Q: What does r2SCAN+rVV10 give for the HfSeS/Mo0.75W0.25Te2 vdW heterojunction?
A: The E_bind is 15.4 meV/Å², the interface spacing is 3.60 Å and the interface dipole energy is 0.112 eV.

Q: What does HSE06+SOC give for GaSb/In0.375Ga0.625As0.375Sb0.625 on GaSb(001)?
A: The conduction-band edge of In0.375Ga0.625As0.375Sb0.625 above that of GaSb is -0.447 eV, the valence-band edge of GaSb above that of In0.375Ga0.625As0.375Sb0.625 is 0.142 eV, the theoretical energy gap of GaSb is 0.589 eV and the theoretical energy gap of In0.375Ga0.625As0.375Sb0.625 is 0.284 eV.

Q: What does r2SCAN+rVV10 give for cubic Pd13Te3(100) on a fcc Cu(100) substrate, coincidence cell 3?
A: The work of separation is 3.10 J/m^2, the smallest cross-interface atomic separation is 2.45 Å and the Φ(Pd13Te3) − Φ(Cu) is 0.161 eV.

Task: estimate the r2SCAN+rVV10 with HSE06 band edges result for cubic CrN(100) on trigonal Te(10-10).
Answer: valence-band edge of CrN above that of Te -0.567 eV and conduction-band edge of CrN above that of Te 0.640 eV